{"compound": "BaAlF5", "space_group": "P212121", "system": "at 600 K", "method": "DFT (r2SCAN)", "lattice thermal conductivity within one 100 nm grain (a) [W/(m K)]": 1.2, "lattice thermal conductivity within one 100 nm grain (b) [W/(m K)]": 0.91, "lattice thermal conductivity within one 100 nm grain (c) [W/(m K)]": 0.97}
{"compound": "La(SeO3)F", "space_group": "#2", "method": "DFT (r2SCAN)", "remark": "without LO-TO splitting", "highest zone-center phonon [cm-1]": 843}
{"compound": "Ag2B2Se3S", "space_group": "#5", "system": "n-type carriers", "method": "HSE06+SOC", "highest power factor over relaxation time (300 K) [×10¹⁰ W/(m K² s)]": 4.6, "highest power factor over relaxation time (600 K) [×10¹⁰ W/(m K² s)]": 19, "highest power factor over relaxation time (900 K) [×10¹⁰ W/(m K² s)]": 40}
{"compound": "SrCaMgBi2", "space_group": "#36", "method": "r2SCAN+rVV10", "isochoric specific heat at 298 K [J/(g K)]": 0.211}
{"compound": "SrCaB5O9Cl·H2O", "space_group": "P1", "method": "DFT (r2SCAN)", "powder d [pm/V]": 0.90, "largest d with pump and harmonic polarised alike [pm/V]": 1.39, "Miller ratio [pm/V]": 0.164}
{"compound": "Ag2CdSnTe2Se2", "space_group": "#42", "system": "n-type carriers", "method": "HSE06+SOC", "Seebeck coefficient at 900 K (doping 1e+18 per cm³) [μV/K]": -168, "Seebeck coefficient at 900 K (doping 1e+19 per cm³) [μV/K]": -178, "Seebeck coefficient at 900 K (doping 1e+20 per cm³) [μV/K]": -108}
{"compound": "beta-NaAlO2", "method": "DFT (r2SCAN)", "formation energy [eV/atom]": -2.81, "experimental value": "formation enthalpy -1133.1 kJ/mol (298 K)"}
{"compound": "NbAs2", "space_group": "#12", "system": "n-type carriers", "method": "r2SCAN+SOC", "remark": "The undoped crystal's own electrons and holes change the coefficient by 10 μV/K or more up to 10²⁰ per cm³ at 300 K, up to 10²⁰ at 600 K and up to 10²⁰ at 900 K, and the second set's often at heavier doping and lower temperature too. Those values, of which some even have their sign reversed, hang on the overlap, and on giving electrons and holes the same relaxation time. r2SCAN can close a real gap. HSE06 gives these bands no gap", "Seebeck coefficient at 900 K (doping 1e+18 per cm³) [μV/K]": -20, "Seebeck coefficient at 900 K (doping 1e+19 per cm³) [μV/K]": -21, "Seebeck coefficient at 900 K (doping 1e+20 per cm³) [μV/K]": -36, "Seebeck coefficient at 900 K (doping 1e+21 per cm³) [μV/K]": -68}
{"compound": "Rb2ThSi3O9", "space_group": "#176", "method": "DFT (r2SCAN)", "energy above hull [meV/atom]": 0.0, "cohesive energy [eV/atom]": 6.25, "density [g/cm³]": 4.25, "formation energy with spin-orbit coupling [eV/atom]": -3.120}
{"compound": "defect chalcopyrite CdIn2Te4", "system": "n-type carriers", "method": "HSE06+SOC", "highest power factor over relaxation time (with a coefficient of at least 100 microvolt per K, 300 K) [×10¹⁰ W/(m K² s)]": 1.4, "highest power factor over relaxation time (with a coefficient of at least 100 microvolt per K, 600 K) [×10¹⁰ W/(m K² s)]": 17}
{"compound": "LiBeN", "space_group": "#14", "method": "DFT (r2SCAN)", "mean on site force constant (Li) [N/m]": 78, "mean on site force constant (Be) [N/m]": 274, "mean on site force constant (N) [N/m]": 304}
{"compound": "Ba3Ru2O9", "space_group": "#167", "system": "at 300 K", "method": "DFT (r2SCAN)", "cubic forces at classical thermal displacements percent of harmonic": 19, "four phonon percent of heat carrying phonons scattering": 6, "tunnelling percent of conductivity": 13}